DFT results

Formula; Symmetry; Case; Theory; Remark; Relative resistivity change in a transverse magnetic field (orbital effect, averaged over three axes, B times mean free path of 100 T nm) [%]; Relative resistivity change in a transverse magnetic field (orbital effect, averaged over three axes, B times mean free path of 1000 T nm) [%]; Longitudinal orbital magnetoresistance Δρ/ρ at Bℓ = 100 T nm, averaged over three axes [%]; Longitudinal orbital magnetoresistance Δρ/ρ at Bℓ = 1000 T nm, averaged over three axes [%]
Zr2CuGe4; Cmcm; r2SCAN structure, axes c < a < b; r²SCAN + Boltzmann transport with a constant mean free path; not checked against measurements; 3.4; 75; 1.6; 20